Relaxed structures from a DFT study of the aqueous cleavage of the Y-O bond of Y(OH)2(H2O)-OY(OH)2(H2O) (a cluster model of Y2O3) by HF with H3O⁺; 3 further explicit waters, its parts already together

They can include metastable forms and fragments. Learned potentials proposed many of the starting structures.

An intermediate (1 F, 18 H, 11 O and 2 Y atoms, charge +1, singlet), relaxed in B3LYP-D4 in a continuum of water:
32
pbc="F F F"
O -2.176 1.549 0.549
Y -1.218 -0.538 1.366
O -1.779 0.248 3.611
O 0.513 1.032 1.906
O -0.555 -0.816 -0.77
Y 1.574 -0.461 -1.478
O -0.403 2.629 -1.201
O -3.096 -1.521 1.358
O 2.138 -1.843 0.313
F 3.335 -0.402 -2.661
O 1.122 -2.443 -2.818
O 1.775 1.432 -0.308
O 0.263 -2.078 1.995
O 0.359 0.831 -3.125
H -1.584 2.008 -0.107
H -1.07 0.456 4.239
H -4.011 -1.705 1.595
H 0.233 1.884 2.271
H 0.475 2.318 -0.817
H -2.444 -0.246 4.117
H 2.972 -1.704 0.786
H 1.067 1.244 1.077
H -0.001 -3.001 2.106
H 0.463 -3.081 -2.503
H -0.342 3.593 -1.283
H 1.845 -2.973 -3.19
H 2.6 1.934 -0.256
H -3.045 1.486 0.124
H -1.243 -0.658 -1.431
H 1.394 -1.981 1.035
H -0.03 1.6 -2.64
H 0.867 1.207 -3.861

An intermediate (1 F, 18 H, 11 O and 2 Y atoms, charge +1, singlet), relaxed in B3LYP-D4 in a continuum of water:
32
pbc="F F F"
O -2.223 0.143 1.518
Y -0.362 -0.906 2.061
O -0.474 -1.306 4.137
O 0.707 1.154 2.365
O -0.54 -1.141 -0.455
Y 0.617 0.918 -1.526
O -1.545 1.463 -0.593
O 1.788 -1.493 1.301
O 1.334 2.19 0.157
F 2.091 1.642 -2.886
O -1.129 -3.165 1.722
O 2.078 -0.736 -1.081
O -0.415 -0.327 -3.378
O -0.419 2.748 -2.828
H -1.741 2.404 -0.485
H -0.841 -1.887 4.812
H 2.536 -1.211 1.847
H 0.237 1.817 2.892
H -1.859 0.999 0.263
H 1.99 -1.183 0.318
H 0.983 1.622 1.468
H 2.268 2.441 0.172
H -0.27 -0.008 -4.283
H -1.009 -3.823 2.425
H -1.463 -1.259 -0.733
H -0.96 -3.631 0.888
H 2.996 -0.612 -1.356
H -2.72 0.645 2.178
H -0.058 -1.911 -0.802
H -0.277 -1.287 -3.417
H 0.046 2.944 -3.657
H -1.364 2.754 -3.044

The products' complex (1 F, 18 H, 11 O and 2 Y atoms, charge +1, singlet), relaxed in B3LYP-D4 in a continuum of water:
32
pbc="F F F"
O -1.612 1.6 1.084
Y -1.157 -0.339 2.026
O -1.539 0.058 4.103
O 1.016 0.475 2.434
O -1.944 -0.988 -0.206
Y 1.505 0.19 -1.627
O -0.16 1.773 -1.019
O 2.438 0.536 0.335
O 0.164 0.093 -3.689
F 3.163 -0.639 -2.648
O -3.052 -1.8 2.341
O 0.408 -1.688 -1.14
O 2.244 2.219 -2.76
O 0.245 -2.172 1.404
H -1.536 2.401 1.621
H -2.355 -0.083 4.6
H 1.629 0.518 1.597
H 1.061 1.346 2.854
H -0.709 2.156 -1.718
H 3.371 0.368 0.523
H 0.469 0.586 -4.467
H -0.096 -0.781 -4.021
H 3.169 2.303 -3.042
H -3.215 -2.223 3.199
H -2.328 -0.245 -0.695
H -3.272 -2.461 1.667
H 0.417 -2.452 -1.733
H -0.75 1.729 -0.173
H -1.117 -1.258 -0.715
H 2.005 3.08 -2.382
H 0.426 -2.085 0.407
H 1.11 -2.218 1.839

The reactants' complex (1 F, 18 H, 11 O and 2 Y atoms, charge +1, singlet), relaxed in B3LYP-D4 in a continuum of water:
32
pbc="F F F"
O 2.663 1.797 0.827
Y 0.821 0.495 1.708
O 2.206 -0.158 3.212
O -0.348 1.9 0.385
O 1.094 -0.964 0.021
Y -0.003 -0.921 -1.94
O 0.695 1.347 -1.913
O 1.333 -1.945 -3.193
O -1.898 0.118 -0.844
F -2.55 -1.869 0.762
O -0.964 -0.854 2.438
O -1.418 -0.504 -3.837
O 0.136 2.122 3.377
O -1.231 -2.807 -1.195
H 3.561 1.45 0.948
H 2.827 0.144 3.884
H -0.61 2.807 0.591
H 0.313 1.728 -1.045
H 2.59 2.011 -0.118
H 1.825 -2.451 -3.847
H -1.49 0.857 -0.307
H -2.271 -0.53 -0.193
H -1.623 -1.279 1.794
H -1.454 -0.633 3.244
H 1.609 -1.761 0.208
H 0.391 1.923 -2.631
H -1.085 -0.529 -4.748
H -2.134 0.151 -3.828
H -0.692 2.618 3.282
H 0.217 1.918 4.323
H -1.767 -2.563 -0.375
H -0.745 -3.619 -0.989
